First-principles data

Formula; Case; Method; Remark; Result
aqueous cleavage of the Si-O bond of Si(OSiH3)(OH)2-OSiH3 (a cluster model of SiO2) by water (helped by acetic acid); 3 additional explicit water molecules, 1 M etchant, associative mechanism; r2SCAN-D4/SMD//B3LYP-D4; "this method missed its lab check; the change with temperature is unreliable"; log10(k_Eyring/s⁻¹) per bond at 80 °C with 1 mol/L etchant 0.5
oxidation by aqueous H2O2 of the Si–Si bond in silicon modeled as a SiH(SiH3)F–SiH3 cluster; reactants plus 3 explicit H2O, etchant conc. 1 M, multistep oxidative route; ωB97M-V/C-PCM//B3LYP-D4; "this method missed its lab check; the change with temperature is unreliable"; log10(k_Eyring/s⁻¹) per bond at 80 °C with 1 mol/L etchant -1.1
Si-N bond breaking by H2O (H3PO4-assisted, aqueous, Si3N4 cluster model Si(NHSiH3)2F-NHSiH3); 3 additional explicit water molecules, 1 M etchant, associative mechanism; PBE0-D3(BJ)/SMD//B3LYP-D4; "this method missed its lab check; the change with temperature is unreliable; ωB97M-V's Si-N barriers are far below those from measured etch rates"; "log10(k_Eyring/s⁻¹) per bond at 80 °C with 1 mol/L etchant 4.0; log10(k_Eyring/s⁻¹) per bond at 160 °C with 1 mol/L etchant 4.1"
water-induced splitting of the Si–N linkage of Si(NH2)(OH)2-NH2 (a molecular model of silicon nitride) in aqueous media; 3 additional explicit water molecules, pure water, associative mechanism; LC-ωPBE-D3(BJ)/SMD//B3LYP-D4; "this method missed its lab check; the change with temperature is unreliable; ωB97M-V's Si-N barriers are far below those from measured etch rates"; "log10 of the reaction rate per bond in 1/s from the Eyring equation for pure water at 80 °C 3.3; log10 of the reaction rate per bond in 1/s from the Eyring equation for pure water at 160 °C 3.4"
aqueous cleavage of the Si-Si bond of Si(BH3⁻)(SiH3)(OH)-SiH3 (a cluster model of silicon with boron) by OH⁻; 3 additional explicit water molecules, 1 M etchant, associative mechanism; LC-ωPBE-D3(BJ)/SMD//B3LYP-D4; "this method missed its lab check; the change with temperature is unreliable; continuum solvation is poor at so high a charge"; log10(k_Eyring/s⁻¹) per bond at 80 °C with 1 mol/L etchant -1.6
oxidation of the Ge–Ge bond in the germanium cluster model Ge(GeH3)2F–GeH3 by peracetic acid in aqueous solution; concerted oxidation with 3 additional explicit waters, etchant concentration 1 mol L⁻¹; r2SCAN-D4/SMD//B3LYP-D4; "this method missed its lab check; the change with temperature is unreliable; ωB97M-V's barriers for Ge and SiGe are far above those from measured etch rates"; log10(k_Eyring/s⁻¹) per bond at 80 °C with 1 mol/L etchant -0.1
oxidation by aqueous H2O2 of the Si–Si bond in silicon modeled as a SiH2(OH)–SiH2OH cluster; reactants plus 3 explicit H2O, etchant conc. 1 M, multistep oxidative route; DLPNO-CCSD(T)/CBS//B3LYP-D4 plus ωB97M-V/SMD solvation; "this method missed its lab check; the change with temperature is unreliable"; log10(k_Eyring/s⁻¹) per bond at 80 °C with 1 mol/L etchant -3.2
the aqueous cleavage of the Si-O bond of SiH(SiH3)2-OH (a cluster model of silicon) by HF with H3O⁺; 3 further explicit waters, etchant at 1 mol/L, its parts already together, associative path; LC-ωPBE-D3(BJ)/SMD//B3LYP-D4; "this method missed its lab check; the change with temperature is unreliable"; per-bond log10 TST rate (rate in s⁻¹) for 1 M preassociated etchant at T = 80 °C 5.0